Simulation summary

We ran rev-vdW-DF2 on fluorine-assisted abstraction SiH4* + F* → SiH3* + HF* on Rh(111) precovered with 11.9 F per nm² (1.01 nm² cell) (remark: this method missed its lab check on clean surfaces' barriers; an adsorbed state may be short-lived; a lower path, on which other bonds change too, may exist) and found that its reverse activation barrier from the separately adsorbed products is 2.63 eV.

When the Mo–Al complex (Mo_{In}–Al_{In}) in bixbyite indium oxide (in its lowest form at each charge) is calculated with DD-r2SCAN (remark: not checked against measurements), the transition level above valence band (+2/+1) is 2.69 eV, the pressure coefficient of the transition level's height above the valence band (+2/+1) is -19 meV/GPa and the pressure coefficient of the transition level's depth below the conduction band (+2/+1) is 55 meV/GPa.

We ran ωB97M-V//r2SCAN+rVV10 on the etch step (*N)2(*NH)SiF + HF(g) + HF(g) → (*N)2SiF2···*NH2 + HF(g) (HF adding across the Si-N back bond (to *NH), with a second HF as the proton's relay) on β-Si3N4(0001) with 6.0 NH2 and 6.0 NH per nm² (1.50 nm² cell) (remark: r2SCAN+rVV10 missed its lab check on barriers; a higher saddle may lie on the way) and found that its activation barrier (from the adsorbed state) is 1.08 eV, its transition-state energy (relative to the separated reactants) is -0.37 eV, its reverse barrier (from the adsorbed products) is 0.11 eV and its overall barrier (largest rise from any state to a later one, desorption included) is 1.66 eV.

We ran HISS on substitutional W on the Ti site in rutile titanium dioxide (P4_2/mnm, no. 136) (net spin 0 μB at charge +2 and 1 μB at charge +1) (remark: depends on the cell's size; such values missed their lab check) and found that its vertical photoionization energy (electron release from charge +1) is 1.90 eV.

When Si2Cl6 on iPr-amd-precovered Ni/Si-terminated NiSi(111) (1.3 iPr-amd/nm²) (1.54 nm² cell, iPr-amd: N,N'-diisopropylacetamidinate) is calculated with r2SCAN+rVV10//rev-vdW-DF2 (remark: the same calculation in rev-vdW-DF2 missed its lab check on clean surfaces; the clean surface's cell may differ in width), the change in adsorption energy from the clean surface (positive if weaker) is -0.06 eV.

When the C-for-Si substitution in the near-interface region of SiO2 on polar-oriented 4H-SiC (1.4 Å into the 4H-SiC from interface 2, the C face, (000-1), of 4H-SiC against SiO2) is calculated with HISS (remark: one site in one model; one charge is only metastable; includes a wider rearrangement of the stack; the same calculation in HSE06 missed its lab check), the transition level above valence band of 4H-SiC (0/-2) is 3.93 eV and the transition level above valence band of 4H-SiC (-1/-2) is 3.91 eV.

We ran DFT (r2SCAN) on crystalline InGaZnO4 (R3m) containing 7.7×10²⁰ cm⁻³ of substitutional La on 6.25% of the Zn positions (crystal with Ga and Zn in separate layers, periodic array of neutral dopants, at the undoped r2SCAN lattice, site symmetry 3m) (remark: not checked against measurements) and found that its mean nearest-neighbor distance of La is 2.250 Å, its shortest nearest-neighbor distance of La is 2.210 Å, its longest nearest-neighbor distance of La is 2.263 Å, its displacement of La from the lattice site is 0.10 Å and its mean nearest-neighbor distance of the replaced atom in the undoped host is 1.987 Å.

When one C atom captured by the N monovacancy in Ta4N5 (I4/m, no. 87) (the lowest of the inequivalent N sites, C next to 5 Ta) is calculated with DFT (r2SCAN), the Bader charge of C is -1.81 e and the Bader volume of C is 11.9 Å³.

We ran r2SCAN molecular dynamics on the recoil ejection of Br from the surface of surface of amorphous InGaZnO4, initially bare, with 1.7 HBr per nm² added (kick along the outward normal to the Br atom, which has 1 Br-Ga bond to the surface and lies 0.52 Å below the highest atom, 1.16 nm² cell at 0 K, one trajectory after a recoil of 4.917 eV) (remark: a learned potential made the glass) and found that its gain in potential energy (at 16.3 fs) is 0.74 eV, its gain in potential energy (at 32.8 fs) is 1.64 eV, its gain in potential energy (at 52.3 fs) is 2.42 eV, its gain in potential energy (at 76.3 fs) is 3.12 eV, its gain in potential energy (at 104.8 fs) is 3.57 eV and its gain in potential energy (at 139.3 fs) is 3.81 eV.

When an O vacancy with added N near the interface of amorphous Al2O3 on amorphous InGaZnO4 (5.1 Å into the amorphous Al2O3 from interface 2) is calculated with TASK (remark: one site in one model; a metastable level in HSE06; the defect moves or rebonds away from this site; includes a wider rearrangement of the stack; an unsure charge correction; the same calculation in HSE06 missed its lab check), the transition level above valence band of amorphous InGaZnO4 (+3/+2) is 1.10 eV.

When the reaction C2H4(g) → C2H4* (addition to dangling bonds; one C atom bonds to each site) at two top atoms that face each other across a trough (bare Si and bare Si) on otherwise H-covered Si(110) (1.25 nm² cell) is calculated with HSE06-D3(BJ)//r2SCAN+rVV10 (remark: not checked against measurements), the reaction energy (from the separated reactants to the product) is -3.06 eV.

We ran binary-encounter-Bethe (BEB) theory on G0W0 levels//ωB97X-D3(BJ) on gaseous IrCp(chd) (name: (1,3-cyclohexadiene)(cyclopentadienyl)iridium) (remark: not checked against measurements) and found that its total electron-impact ionization cross section at 50 eV is 35.4 Å², its total electron-impact ionization cross section at 70 eV is 36.7 Å², its total electron-impact ionization cross section at 100 eV is 35.3 Å², its total electron-impact ionization cross section at 200 eV is 27.6 Å², its total electron-impact ionization cross section at 500 eV is 16.0 Å² and its total electron-impact ionization cross section at 1000 eV is 9.68 Å².

When the V_O + 2F defect close to the a-Al2O3/1L-WSe2 interface (1.7 Å into the amorphous Al2O3 from interface 1) is calculated with r2SCAN+rVV10 (remark: one site in one model; shallow levels aren't counted), the stable charge across the gap of monolayer WSe2 is 0.00 e.

When the reaction IrCl(CO)3* → IrCl(CO)2* + CO* on Si-terminated IrSi(011) (axes b < a < c) precovered with 7.6 I per nm² (1.57 nm² cell) is calculated with RPBE//rev-vdW-DF2 (remark: no saddle was found on the path; the reactant is unbound in this method, so this means little), the energy of the proposed path's top above the adsorbed reactant is 0.70 eV.

We ran DFT (r2SCAN) on an O atom (bonded to 1 Ga and 2 Zn; 3.12 Å from the defect) at interstitial H (charge +1; as a hydroxyl; nearest metals Zn at 2.4 Å, Zn at 2.4 Å, Zn at 2.4 Å, Zn at 2.7 Å and Ga at 2.7 Å) in amorphous Ga-Zn oxide (Ga:Zn = 1:1) (remark: not checked against measurements; a learned potential made the glass; without the cell's charged background, about 0.2 eV higher per unit of positive charge; with the core hole its sign may differ) and found that its initial-state O 1s binding-energy shift (relative to its element's mean in the defect-free film) is -0.12 eV and its initial-state O 1s binding-energy shift (relative to the same atom without the defect) is -0.11 eV.

When Sn on Si's site next to Zr on Si's site in α-quartz SiO2 (P3221) (in its lowest form at each charge) is calculated with DD-r2SCAN (remark: the supercell may bias an open shell's anisotropy; not checked against measurements), the slope of the formation energy with tensile biaxial strain in the (001) plane (charge +1, Fermi level at the valence band top) is -68 meV/%, the slope of the formation energy with tensile strain under uniaxial stress along [100] (charge +1, Fermi level at the valence band top, minimum over orientations) is -59 meV/% and the slope of the formation energy with tensile strain under uniaxial stress along [100] (charge +1, Fermi level at the valence band top, maximum over orientations) is 23 meV/%.

When an ordered monolayer of the carboxylic acid C11H5F17O2 (R-COOH → RCOO* + ½ H2, R = 1H,1H,2H,2H-perfluorodecyl) on clean Pt(111) (3.75 molecules per nm², 1 per cell) is calculated with r2SCAN+rVV10 on rev-vdW-DF2 geometries (remark: this kind of calculation missed its lab check; such changes were mostly too negative), the change in work function on coating is 0.15 eV.

When substitutional Ta on the Hf site in ordered Hf0.5Zr0.5O2 (Pc, no. 7) (polar orthorhombic phase, Hf and Zr in alternate (001) planes, charge -1, spin 1, about C1 symmetry, nucleus: Zr with 7 O at 2.05 to 2.33 Å, 3.36 Å from the atom with the most spin) is calculated with PBEsol on HSE06 geometries, the net spin on the atom (in its Voronoi cell) is 0.068 electrons.

We ran B3LYP-D4/C-PCM on the first saddle point on the aqueous path for Si-N bond cleavage in SiH(OH)2-NHSiH3, a cluster model of silicon nitride, by OH⁻ with N(CH3)4⁺ (3 further explicit waters, etchant at 1 mol/L, its parts already together, associative path; at this point: Si-O forms) and found that its Si-N distance (bond to the leaving group) is 1.722 Å, its magnitude of the imaginary frequency is 82 cm-1, its Si-O distance (forming bond) is 2.629 Å and its angle between the forming bond and the bond to the leaving group is 78 degrees.

We ran hybrid DFT (HSE06) on the vacancy–Mg complex (V_{O}–Mg_{Al}) in sapphire (alumina) (net spin 0 μB at charge +1 and 1 μB at charge 0) (remark: such values missed their lab check) and found that its relaxation energy (charge +1, from the geometry of charge 0) is 1.57 eV, its Huang Rhys factor (charge +1, from the geometry of charge 0) is 25, its effective phonon energy (charge +1, along the +1/0 configuration coordinate) is 55 meV, its relaxation energy (charge 0, from the geometry of charge +1) is 1.57 eV, its Huang Rhys factor (charge 0, from the geometry of charge +1) is 25 and its effective phonon energy (charge 0, along the +1/0 configuration coordinate) is 56 meV.

When HCHO* → CH2* + O*, Ru(0001), 1.9 chd nm⁻² precoverage (1.59 nm² cell, chd: 1,3-cyclohexadiene) is calculated with harmonic transition-state theory on optB88-vdW//rev-vdW-DF2 (remark: the same calculation in rev-vdW-DF2 missed its lab check on clean surfaces' barriers), the log10 of the forward rate constant in s⁻¹ (200 °C) is 3.9, the log10 of the forward rate constant in s⁻¹ (300 °C) is 5.5, the log10 of the forward rate constant in s⁻¹ (400 °C) is 6.7 and the log10 of the backward rate constant in s⁻¹ (300 °C, per site at unit coverages) is -3.8.

We ran RPBE//rev-vdW-DF2 on the reaction MoH2(EtCp)2* → MoH2(EtCp)* + (EtCp)* on Mo(110) precovered with 9.1 H per nm² (1.75 nm² cell) (remark: only an estimate, as no saddle converged) and found that its energy of the transition state relative to the gas-phase reactant is -1.25 eV and its energy of the transition state less that on the clean surface, both relative to the gas is 0.51 eV.

When nitrogen on the oxygen site with added hydrogen near the interface of a-Al2O3 on a-InGa3Zn2O8 (6.3 Å into the amorphous InGa3Zn2O8 from interface 1) is calculated with hybrid DFT (HSE06) (remark: one site in one model), the net spin moment (charge state +2) is 0.00 μB.

We ran HSE06 on r2SCAN geometries on a Ga atom (bonded to 4 O; 3.13 Å from the defect) at an O vacancy holding two H (charge 0; as two H on metals; the missing O was bonded to 3 Ga and 1 Zn; nearest metals Ga at 1.7 Å, Ga at 2.0 Å, Ga at 2.4 Å, Zn at 2.7 Å and Ga at 3.5 Å) in amorphous 1:4:1 indium-gallium-zinc oxide (remark: such values missed their lab check; a learned potential made the glass) and found that its quadrupole coupling C_Q of ⁷¹Ga is 9.2 MHz.